First-principles data

1. C9H9Br3 (space group P-1): r2SCAN+SOC valence-band spin splitting Δv 0.00 meV, valence-band spin-splitting coefficient α 0.00 eV Å, SOC-induced conduction-band spin splitting 0.00 meV, CB spin-splitting coefficient α 0.00 eV Å
2. Au2In2Se3S (space group C2): r2SCAN+SOC valence-band spin splitting Δv 150 meV, SOC-induced conduction-band spin splitting 25 meV, CB spin-splitting coefficient α 0.34 eV Å
3. Cl4 Cs6 O1 (space group R-3c): r2SCAN+SOC valence-band spin splitting Δv 0.00 meV, valence-band spin-splitting coefficient α 0.00 eV Å, SOC-induced conduction-band spin splitting 0.00 meV, CB spin-splitting coefficient α 0.00 eV Å
4. F1 Se1 Zn1 (space group C2): r2SCAN+SOC valence-band spin splitting Δv 81 meV, valence-band spin-splitting coefficient α 0.24 eV Å, SOC-induced conduction-band spin splitting 19 meV
5. F1 Rh1 Se1 (space group P3m1): r2SCAN+SOC valence-band spin splitting Δv 0.00 meV, SOC-induced conduction-band spin splitting 70 meV
6. Ba4SeS3 (space group P2/m): r2SCAN+SOC valence-band spin splitting Δv 0.00 meV, valence-band spin-splitting coefficient α 0.00 eV Å, SOC-induced conduction-band spin splitting 0.00 meV, CB spin-splitting coefficient α 0.00 eV Å
7. BaCaAs2 (space group P-62m): r2SCAN+SOC valence-band spin splitting Δv 0.00 meV, valence-band spin-splitting coefficient α 0.06 eV Å, SOC-induced conduction-band spin splitting 0.00 meV
8. BiCuO2 (space group P21/m): r2SCAN+SOC valence-band spin splitting Δv 0.00 meV, valence-band spin-splitting coefficient α 0.00 eV Å, SOC-induced conduction-band spin splitting 0.00 meV, CB spin-splitting coefficient α 0.00 eV Å
9. F4 K2 O2 Te1 (space group I4/m): r2SCAN+SOC valence-band spin splitting Δv 0.00 meV, valence-band spin-splitting coefficient α 0.00 eV Å, SOC-induced conduction-band spin splitting 0.00 meV, CB spin-splitting coefficient α 0.00 eV Å
10. C18H17BrO4 (space group P-1): r2SCAN+SOC valence-band spin splitting Δv 0.00 meV, valence-band spin-splitting coefficient α 0.00 eV Å, SOC-induced conduction-band spin splitting 0.00 meV, CB spin-splitting coefficient α 0.00 eV Å
11. Li2 N4 Re1 Y1 (space group C2): r2SCAN+SOC valence-band spin splitting Δv 10 meV, SOC-induced conduction-band spin splitting 53 meV
12. KLiInF5 (space group C2/c): r2SCAN+SOC valence-band spin splitting Δv 0.00 meV, valence-band spin-splitting coefficient α 0.00 eV Å, SOC-induced conduction-band spin splitting 0.00 meV, CB spin-splitting coefficient α 0.00 eV Å